VBiO3(100) surface [Pnma], d_slab = 11.2 Å | HSE06 | calculated band gap 1.96 eV
YNi6Ge6 [P-31m], neutral V_{Ge} defect (site 1 of 3), supercell size: 39 atoms | HSE06 | density of states within about 0.4 eV of the Fermi level 0.382 states/eV per atom
Fe2TlSe2 [I4/mmm], (100) surface, 5.4 Å film | PET-OMat-S (machine-learned potential) | surface energy 0.50 J/m2
Sr4ZnIn [P4/mmm] | SOGGA (remark: doubtful: it includes the strain energy of another functional's geometry) | formation energy -0.18 eV/atom
LaGa3Al [I4mm], (100) surface, 9.0 Å film | HSE06 | calculated band gap 0.00 eV
Sr2CaAg6(10-10) surface [P6/mmm], d_slab = 7.1 Å | SCAN+rVV10 (remark: doubtful) | work function 3.46 eV
BiSb2GaSe6, neutral V_{Sb} defect (5-fold site) in a sheet, supercell size: 20 atoms | GAM | net spin moment of the cell 1 μB | largest spin moment on one atom 0.260 μB
Cr2Pd2C(10-11) surface [R-3m], d_slab = 9.6 Å | PBEsol | density of states within about 0.2 eV of the Fermi level 1.011 states/eV per atom | spin polarisation near the Fermi level 12.29 % | largest spin moment on one atom 1.678 μB
Ag4Cu [P4/mmm] | SevenNet-0 (machine-learned potential) | formation energy 0.04 eV/atom
Hf3Au2Al [Fd-3m] | vdW-DF-cx (remark: doubtful: it includes the strain energy of another functional's geometry) | formation energy -0.45 eV/atom
cerium disulfide (CeS2) [P4/nmm] | r2SCAN | lattice constant a 4.136 Å | lattice constant c 7.473 Å | density 5.305 g/cm³ | mean distance to the nearest neighbour 2.818 Å | shortest distance between two atoms 2.810 Å [observed: a = 4.09 Å (tetragonal (pseudocubic)); CeS2 (phase not stated): density = 5.02 g/cm³]
mercuric cyanamide (HgCN2) [P21/c], Zn_{Hg} defect, 1/8 substitution | HSE06 | calculated widest gap near the Fermi level 3.212 eV | calculated gap between filled and empty levels 3.212 eV
Ni7Si3 [C2/m], (100) surface, 11.9 Å film | PBEsol | work function 4.78 eV
BaSr2Ca3 [P4/mmm], Mg substituting for Sr, 1 in 8 | PET-OMat-S (machine-learned potential) | substitution energy 0.09 eV
YAuSi [P63/mmc], Ga_{Si} defect, 1/8 substitution | r2SCAN | lattice constant a 4.280 Å | lattice constant c 7.842 Å | mean distance from the doped site to its 3 nearest neighbours 2.512 Å | change in volume per atom 0.100 %
YAlO3 [Pnma], W substituting for Al, 1 in 8 | LDA | net spin moment of the cell 3 μB
ZnV2O4 [R3m], neutral Vac_{O} defect (site 4 of 4), supercell size: 28 atoms, reference: pure elements | r2SCAN | formation energy 5.37 eV
Ca3Ir2Si4 [C2/m] | HSE06 | density of states within about 0.4 eV of the Fermi level 0.328 states/eV per atom
MgGa2HfO6 [R3] | r2SCAN | lattice constant a 5.130 Å | lattice constant c 13.78 Å
Pt2Pd8Bi [C2/m] | HSE06 | calculated band gap 0.00 eV
IrNiO4, thin (010)-oriented layer, ~12 Å thick ({110} of the parent tetragonal lattice), outermost O replaced by S | PBEsol | density of states within about 0.2 eV of the Fermi level 0.689 states/eV per atom | spin polarisation near the Fermi level -7.36 % | largest spin moment on one atom 0.837 μB
In4AlP4Sb(11-20) surface [Cm], d_slab = 6.3 Å | HSE06 | calculated smallest direct gap 1.030 eV
Pb2HgO2Cl2(110) surface [C2/m], d_slab = 7.3 Å | LDA | calculated band gap 2.90 eV
MgZrNi2(010) surface [Amm2], d_slab = 6.7 Å | LDA (remark: doubtful: it includes the strain energy of another functional's geometry) | surface energy 1.87 J/m2
WVS3Se [P3m1] | r2SCAN+D3(BJ) | lattice constant a 3.202 Å | lattice constant c 24.75 Å
BaRuIrGe2 [I-4m2] | HSE06 | calculated band gap 0.00 eV
dititanium trioxide (Ti2O3) [Immm], N_{O} defect (site 1 of 2), 1/27 substitution | GFN1-xTB (tight binding) | density of states within about 0.4 eV of the Fermi level 1.325 states/eV per atom
Pb3SnSeTe3 [P4mm] | HSE06 | calculated widest gap near the Fermi level 0.343 eV | calculated gap between filled and empty levels 0.343 eV
NH4At [P-43m], As_{N} defect, 1/8 substitution | SOGGA | calculated widest gap near the Fermi level 2.407 eV | calculated gap between filled and empty levels 2.407 eV
TaMo2B2 [P4/mbm], C_{B} defect, 1/12 substitution | vdW-DF2 (remark: doubtful: it includes the strain energy of another functional's geometry) | substitution energy 1.95 eV
Sr2PdGa10 [I4/mmm], Ba substituting for Sr, 1 in 4 | LDA | density of states within about 0.4 eV of the Fermi level 0.299 states/eV per atom
Ba2HgAsBi [Cmc21], (100) surface, 9.6 Å film | HSE06 | electron affinity 2.87 eV